Computed values

According to HSE06 hybrid DFT, a Si dangling bond (backed by three O) with added CH3 near the interface of SiO2 on Si(001) (3.1 Å into the a-SiO2 from interface 1) (remark: one site in one model; the site was built around H, so may be tight; a lower structure may be missing; not checked against measurements) has a passivation reaction energy (negative if exothermic) exchanging atoms with graphite and H2 molecules (Fermi level at mid-gap of Si) of -3.10 eV and a passivation reaction energy ΔE_r (products minus reactants, CH4 source, 1/2 H2 by-product, E_F at mid-gap of Si) of -1.73 eV.